DFT (LDA) gives Mo substituting for Sb in CdSb2O6 in P-31m (1 in 6) a net spin moment of the cell of 0.926 μB and a largest spin moment on one atom of 0.607 μB.
DFT-PBEsol predicts that the Mn_Zn defect in Cd3ZnS3Se in Amm2, no. 38 (1/4 substitution) has a net spin moment of the cell of 5 μB and a largest spin moment on one atom of 4.202 μB.
DFT-r2SCAN predicts that As substituting for Te (next to 1 In and 2 Sb) in a sheet of BiInSb2Te6 (1 in 12) (remark: doubtful) has a net spin moment of the cell of 1 μB.
DFT-PBEsol gives the V_H^{0} defect in Rb2ZnAsH in P21/m, no. 11 (30-atom supercell) a net spin moment of the cell of 1 μB and a largest spin moment on one atom of 0.078 μB.
HLE17 predicts that the V_P^{0} defect in BPSe4 in I-4, no. 82 (30-atom supercell) has a net spin moment of the cell of 0.996 μB and a largest spin moment on one atom of 0.130 μB.
DFT-r2SCAN gives Mg substituting for V in LiVSe2 in R3m (1 in 7) a net spin moment of the cell of 11 μB and a largest spin moment on one atom of 1.925 μB.
DFT-PBEsol predicts that the V_Ca^{0} defect in Ca3InN3 in P63/m, no. 176 (28-atom supercell) (remark: doubtful: the cell isn't fully relaxed) has a net spin moment of the cell of 2 μB and a largest spin moment on one atom of 0.507 μB.
rVV10 predicts that the Al_Sn defect in tetragonal perovskite SnTiO3 (25% Al substitution) has a net spin moment of the cell of 1 μB and a largest spin moment on one atom of 0.191 μB.